Computed values

P63/mmc Zr2InN(0001) on P-3m1 CaO2H2(0001) by r2SCAN+rVV10 (remark: this method failed a lab check: work of separation) => work of separation 0.656 J/m²